First-principles data

## Si(100)-(2×1) with a monolayer of hydrogen (one H on every dimerized Si), reaction Si-H* + SiH2Me2 → Si-SiHMe2* + H2 (ligand exchange on a hydrogen-ended surface), simulation box cross-sectional area: 1.18 nm2
HSE06-D3(BJ)//r2SCAN+rVV10 results
remark: not checked against measurements
reaction barrier with respect to the adsorbed initial state: 2.22 eV
transition-state energy relative to the separated reactants: 1.82 eV
transition-state energy relative to the adsorbed products: 2.25 eV
overall activation energy (maximum energy increase from any state to any later state, including desorption): 2.22 eV

## otherwise H-covered AlN(0001), reaction In(CH3)3(g) + NH2* → NH(In(CH3)2)* + CH4(g) (exchange with a surface group; the two bonds swap partners) at a surface Al atom, H on three top atoms in four, a neighbouring Al bears H, 1.00 nm² cell
ωB97M-V//r2SCAN+rVV10 results
remark: not checked against measurements; a lower path may exist; other bonds change too; the surface rearranged as it relaxed
forward barrier from the beginning of the reaction path: 2.40 eV
transition-state energy relative to the separated reactants: 0.40 eV
barrier for the back reaction of the adsorbed products: 2.74 eV

## α-cristobalite SiO<sub>2</sub>(101) with 4.9 Q3 silanols (single Si-OH) per nm², reaction O-Ga(NMe2)2* + H → O-Ga(NMe2)* + HNMe2 (ligand's removal by a hydrogen atom; following O-H* + Ga(NMe2)3 → O-Ga(NMe2)2* + HNMe2; the grafted Ga is bonded to one O and one OH of the surface), slab model with a 1.63 nm² lateral cell
HSE06-D3(BJ)//r2SCAN+rVV10 results
remark: not checked against measurements; the saddle may be that of another motion
energy barrier measured from the adsorbed state: 0.16 eV
transition-state energy relative to the separated reactants: 0.12 eV
barrier for the back reaction of the adsorbed products: 1.82 eV
overall activation energy, largest rise from any state to a later one, with desorption included: 0.93 eV

## Ge-terminated Si(001)-(2×1), clean apart from the reaction site, with Ge as the top atomic layer, reaction GeH3* → GeH2* + H* (decomposition of an adsorbed fragment; the group's H moves to a surface Ge atom that is three or more bonds from its site, and its Ge atom bonds to a surface Ge atom that is two bonds from its site) at the two atoms of one dimer (Ge-GeH3 and Ge-H), slab model with a 2.36 nm² lateral cell
RPBE//r2SCAN+rVV10 results
remark: r2SCAN+rVV10 missed its lab check on barriers; a state with two lone dangling bonds may have a lower, spin-polarized form
activation energy: 1.14 eV
reverse barrier: 0.73 eV

## β-Si<sub>3</sub>N<sub>4</sub>(0001) with NH<sub>2</sub> and NH coverages of 6.0 and 6.0 nm⁻², etch step (*N)2(*NH)SiH + HF(g) → (*N)2SiHF···*NH2 (HF adding across the Si-N back bond (to *NH)), simulation box with 1.50 nm² in-plane area
HSE06-D3(BJ)//r2SCAN+rVV10 with a CCSD(T) cluster correction results
remark: r2SCAN+rVV10 missed its lab check on barriers; a higher saddle may lie on the way
activation energy E<sub>a</sub> with respect to the adsorbed reactant state: 1.34 eV

## monoclinic ZrO<sub>2</sub>(-111) bearing 2.3 terminal OH, 2.3 bridging OH and 2.3 H<sub>2</sub>O per nm² (hydroxylated), reaction O-H* + AlCl3 → O-AlCl2* + HCl (first ligand exchange), simulation box cross-sectional area: 1.33 nm2
HSE06-D3(BJ)//r2SCAN+rVV10 results
remark: r2SCAN+rVV10 missed its lab check on barriers; a higher saddle may lie on the way; other bonds change too
reaction barrier with respect to the adsorbed initial state: 1.25 eV
transition-state energy relative to the separated reactants: -2.45 eV
transition-state energy relative to the adsorbed products: 0.44 eV
overall activation energy (maximum energy increase from any state to any later state, including desorption): 1.48 eV

## otherwise clean Ge<sub>0.875</sub>Sn<sub>0.125</sub>(001)-(2×1) coherently strained to Ge (−1.9% strain), reaction Cl* + H* → HCl(g) (recombinative desorption) at neighbouring atoms of two dimers in one row (Ge-Cl and Ge-H), slab model with a 2.56 nm² lateral cell
r2SCAN+rVV10 results
remark: this method missed its lab check on barriers; a state with two lone dangling bonds may have a lower, spin-polarized form; one random arrangement of the alloy; the saddle may be that of another motion
activation energy: 1.50 eV
overall activation energy, largest rise from any state to a later one, with desorption included: 1.81 eV

## hydrogen-terminated germanium (111) with one Ge-H bond per top-layer atom, etch step (*Ge)SiHCl2 + H2O(g) → *GeH + SiHCl2(OH)(g) (H2O breaking the last Si-Ge back bond), simulation box with 1.25 nm² in-plane area
r2SCAN+rVV10 results
remark: this method missed its lab check on barriers
activation energy E<sub>a</sub> with respect to the adsorbed reactant state: 1.27 eV
transition-state energy relative to the separated reactants: 1.06 eV
transition-state energy relative to the adsorbed products: 1.91 eV
overall activation energy (maximum energy rise from any state to any later state, desorption included): 1.27 eV

## fluorinated β-Ga<sub>2</sub>O<sub>3</sub>(010) slab with a terminal F density of 2.9 nm⁻² and a bridging F density of 8.7 nm⁻², etch step *GaF3 + HCl(g) → *GaF3-Cl + H (on 1 O), where Cl is shared with Ga (HCl splitting its H-Cl bond), simulation box with 1.37 nm² in-plane area
r2SCAN+rVV10 results
remark: not checked against measurements; the surface is metastable, as it has a lower form
activation energy E<sub>a</sub> with respect to the adsorbed reactant state: 1.48 eV
transition-state energy relative to the separated reactants: 0.73 eV

## ZnSnO<sub>3</sub> with an amorphous structure, reaction Sn-O + H2O → Sn-OH + H-O of one molecule with one Sn-O bond, for the bond with the lowest-energy transition state found
r2SCAN+rVV10 results
remark: barely checked against measurements; a learned potential made the glass; probably about 0.2 eV too low, to judge by coupled cluster on molecules; the search is unsure in glasses with a metal; the molecule may have easier ways to react; the attacked bond doesn't fully break
energy barrier relative to the most stable pre-reaction complex at the bond: 0.76 eV

## amorphous-state HfOF<sub>2</sub>, ligand transfer F* + SiCl2(CH3)2 → Cl* + SiFCl(CH3)2, which hands Cl to a top Hf atom (originally bonded to 6 F), periodic surface cell, 1.39 nm² in area
r2SCAN+rVV10 results
remark: this method missed its lab check on barriers; one site of one small amorphous model; the barrier may be largely the molecule's release from another site
energy barrier from the adsorbed state: 0.98 eV
transition-state energy relative to the separated reactants: 0.12 eV
E<sub>TS</sub> − E<sub>products</sub>(ads): 0.87 eV

## clean GaAs(001)-c(4×4)β, reaction H2Se(g) → SeH* + H* (dissociative adsorption) at the two atoms of one dimer (bare As and bare As), the dimer is the middle one of its block, 1.28 nm² cell
rev-vdW-DF2//r2SCAN+rVV10 results
remark: r2SCAN+rVV10 missed its lab check on barriers
energy barrier measured from the adsorbed state: 0.95 eV
transition-state energy relative to the separated reactants: 0.74 eV
reverse barrier: 0.18 eV
effective energy barrier (largest climb from any state to any later state on the path): 0.95 eV

## clean Co(0001), etch step CF4(g) → CF3 (near the surface, with no covalent bond to it) + F (on 3 Co) (CF4 breaking its C-F bond), periodic surface cell, 0.84 nm² in area
r2SCAN+rVV10 results
remark: not checked against measurements
energy barrier from the adsorbed state: 1.53 eV
transition-state energy relative to the separated reactants: 1.31 eV
reverse barrier: 0.40 eV
overall activation barrier (maximum energy increase from any state to a subsequent one): 1.53 eV

## clean Ge(001)-(2×1) surface, reaction SiH3Cl(g) → SiH2Cl* + H* (dissociative adsorption; SiH2Cl goes to the Sn atom and H to the Ge atom) at neighbouring atoms of two dimers in one row (bare Ge and bare Sn), slab model with a 2.56 nm² lateral cell
rev-vdW-DF2//r2SCAN+rVV10 results
remark: r2SCAN+rVV10 missed its lab check on barriers
energy barrier measured from the adsorbed state: 0.66 eV
transition-state energy relative to the separated reactants: 0.33 eV
reverse barrier: 0.98 eV
effective energy barrier (largest climb from any state to any later state on the path): 0.66 eV

## bare rutile SnO2(110), ligand transfer O* + NbF5 → O-NbF4* + F*, which hands F to a top Sn atom (originally bonded to 5 O), 1.29 nm² cell
RPBE//r2SCAN+rVV10 results
remark: not checked against measurements; sensitive to the slab's thickness; the ligand ends on another atom; the saddle may be that of another motion
energy barrier from the adsorbed state: -0.08 eV
transition-state energy relative to the separated reactants: -0.58 eV
reverse barrier: 0.15 eV
overall activation barrier (maximum energy increase from any state to a subsequent one): 0.09 eV

## α-Al<sub>2</sub>O<sub>3</sub>(0001) slab with a fluorinated surface holding 10.2 F per nm², ligand transfer F* + HCOOH → HCOO* + HF, which hands HCOO to a top Al atom (originally bonded to 2 O and 2 F), periodic surface cell, 1.37 nm² in area
r2SCAN+rVV10 results
remark: this method missed its lab check on barriers; a lower path may exist; the starting site has a lower form
energy barrier from the adsorbed state: 1.23 eV
transition-state energy relative to the separated reactants: -0.50 eV
E<sub>TS</sub> − E<sub>products</sub>(ads): 0.89 eV
overall energy barrier, desorption included (largest energy rise from any state to any later state): 1.36 eV

## otherwise bare GaN(10-10), reaction GaCl3(g) + NH2* → NH(GaCl2)* + HCl(g) (exchange with a surface group; the two bonds swap partners) at a surface Ga atom, next to an H-covered N atom, in-plane cell area 1.32 nm²
rev-vdW-DF2//r2SCAN+rVV10 results
remark: not checked against measurements; the saddle covers only part of the step
energy barrier measured from the adsorbed state: 1.73 eV
transition-state energy relative to the separated reactants: -0.80 eV

## La<sub>2</sub>Si<sub>2</sub>O<sub>7</sub> with an amorphous structure, reaction Si-O + NH3 → Si-NH2 + H-O of one molecule with one Si-O bond, at a representative 1.71 Å Si–O bond, with the attacked Si coordinated by 4 O, and the leaving O by 2 Si and 1 La at 88° and 127° to that bond
PBE0-D3(BJ) on r2SCAN+rVV10 geometries results
remark: barely checked against measurements; a learned potential made the glass; other bonds change too; probably about 0.2 eV too low, to judge by coupled cluster on molecules; the search is unsure in glasses with a metal; the highest of 2 saddles; includes the molecule's move from another atom, where it may react more easily; a higher saddle may lie on the way
energy barrier relative to the most stable pre-reaction complex at the bond: 1.59 eV

## amorphous AlOF, ligand transfer F* + Ga(CH3)3 → CH3* + GaF(CH3)2, which hands CH3 to a top Al atom (originally bonded to 4 F and 2 O), 1.39 nm² cell
RPBE//r2SCAN+rVV10 results
remark: r2SCAN+rVV10 missed its lab check on barriers; a higher saddle may lie on the way; a lower path may exist; one site of one small amorphous model; the barrier may be largely the molecule's release from another site; the starting site has a lower form
energy barrier from the adsorbed state: 0.76 eV
transition-state energy relative to the separated reactants: 1.09 eV
E<sub>TS</sub> − E<sub>products</sub>(ads): 0.09 eV

## otherwise bare InP(110), reaction Cl* + H* → HCl(g) (recombinative desorption) at two top atoms that face each other across a trough (In-Cl and P-H), slab model with a 1.47 nm² lateral cell
r2SCAN+rVV10 results
remark: this method missed its lab check on barriers; the saddle may be that of another motion
activation energy: 1.02 eV
barrier for the back reaction of the adsorbed products: 0.00 eV
overall activation energy, largest rise from any state to a later one, with desorption included: 1.38 eV

## CuCl(110), ligand transfer Cl* + HCOOH → HCOO* + HCl, which hands HCOO to a top Cu atom (originally bonded to 3 Cl), 1.60 nm² cell
r2SCAN+rVV10 results
remark: this method missed its lab check on barriers; a lower path may exist; the whole slab distorted, so it may not be the real surface
energy barrier from the adsorbed state: 1.26 eV
transition-state energy relative to the separated reactants: 0.57 eV
E<sub>TS</sub> − E<sub>products</sub>(ads): 0.34 eV

## hydroxylated monoclinic HfO2(-111), with 2.3 terminal OH and 2.3 bridging OH per nm², reaction O-H* + BH3 → O-BH2* + H2 (first ligand exchange), 1.31 nm² cell
RPBE//r2SCAN+rVV10 results
remark: r2SCAN+rVV10 missed its lab check on barriers; other bonds change too
reaction barrier with respect to the adsorbed initial state: 0.54 eV
transition-state energy relative to the separated reactants: -0.69 eV
transition-state energy relative to the adsorbed products: 0.99 eV

## clean GaP(110), etch step *GaCl2 + HCl(g) → *GaCl2-Cl + H (on 1 P), where Cl is shared with Ga (HCl splitting its H-Cl bond; once the site has reacted with 2 HCl), periodic surface cell, 1.25 nm² in area
ωB97M-V//r2SCAN+rVV10 results
remark: not checked against measurements
barrier height above an intermediate: 1.24 eV
transition-state energy relative to the separated reactants: -0.03 eV
reverse reaction barrier with an intermediate as the initial state: 1.90 eV

## TiO<sub>2</sub> with an amorphous structure, reaction Ti-O + H2S → Ti-SH + H-O of one molecule with one Ti-O bond, for cleavage of one 1.88 Å bond selected for a low transition-state energy, where the attacked Ti has 6 O neighbors and the departing O has 3 Ti neighbors, with angles of 94° and 131° to the bond at that O
PBE0-D3(BJ) on r2SCAN+rVV10 geometries results
remark: barely checked against measurements; a learned potential made the glass; other bonds change too; probably about 0.2 eV too low, to judge by coupled cluster on molecules; the search is unsure in glasses with a metal; the attacked bond doesn't fully break; a higher saddle may lie on the way
energy barrier relative to the most stable pre-reaction complex at the bond: 0.53 eV

## diamond(111) surface, elsewhere covered by H, reaction PH2* → PH* + H* (decomposition of an adsorbed fragment; the group's H moves to a surface C atom that is two bonds from its site) at two neighbouring top atoms (C-PH2 and bare C), simulation box cross-sectional area: 0.88 nm2
r2SCAN+rVV10 results
remark: this method missed its lab check on barriers
activation energy: 0.32 eV
reverse barrier: 1.09 eV

## LaF3(0001), ligand transfer F* + Al(CH3)3 → CH3* + AlF(CH3)2, which hands CH3 to a top La atom (originally bonded to 9 F; already with 2 CH3 in place of as many F), 1.33 nm² cell
rev-vdW-DF2//r2SCAN+rVV10 results
remark: r2SCAN+rVV10 missed its lab check on barriers; a higher saddle may lie on the way; the barrier may be largely the molecule's release from another site
energy barrier from the adsorbed state: 1.68 eV
transition-state energy relative to the separated reactants: 0.41 eV
E<sub>TS</sub> − E<sub>products</sub>(ads): 0.47 eV